{"formula": "zirconium", "sg": "P63/mmc", "case": "Co on Zr's site at the prismatic ⟨a⟩ edge dislocation, Burgers vector 1/3⟨11-20⟩, line along [0001], glide plane (1-100), one defect per 10.2 Å of line", "xc": "PBEsol", "dNN(Co) at the dislocation core [angstrom]": 2.50, "Löwdin Q(Co), core site [e]": 0.32, "separation between the most favourable binding site and the centre of the dislocation core [angstrom]": 1.7, "excess Voronoi volume of the lowest-energy site, evaluated in the undecorated dislocation core [%]": -4.2}
{"formula": "gallium mononitride", "sg": "P63mc", "case": "Co on Ga's site at the threading edge (a-type) dislocation, Burgers vector 1/3⟨11-20⟩, line along [0001], glide plane (1-100), core structure: 5/7 ring, one defect per 10.4 Å of line", "xc": "r²SCAN", "remark": "an electronic state is unsure", "nearest-neighbor distance of Co at the dislocation core, charge state +1 [angstrom]": 1.83, "Löwdin Q(Co), core site, charge state +1 [e]": 1.17, "Hirshfeld moment on the Co atom at the dislocation core (q = +1) [Bohr magnetons]": 2.31, "distance from the dislocation core center to the most stable site, q = +1 [angstrom]": 1.3, "excess Voronoi volume, in the undecorated dislocation core, of the lowest-energy site for defect charge +1 [%]": 12.8}
{"formula": "interstitial Co in amorphous La2Hf2O7", "case": "charge +3, mean over cells' lowest sites", "xc": "r²SCAN", "remark": "this method missed its lab check; a learned potential made the glass", "nearest-neighbor distance of Co [angstrom]": 1.79}
{"formula": "extra Co atom in borophosphosilicate glass at a 3:2:14 ratio of B to P to Si", "case": "charge 0, mean over cells' lowest sites", "xc": "r²SCAN", "remark": "this method missed its lab check; the glass is a bond-switching model", "nearest-neighbor distance of Co [angstrom]": 1.87}
{"formula": "interstitial Co in amorphous MgAl2O4", "case": "charge +1, mean over cells' lowest sites", "xc": "r²SCAN", "remark": "this method missed its lab check; a learned potential made the glass", "nearest-neighbor distance of Co [angstrom]": 2.02}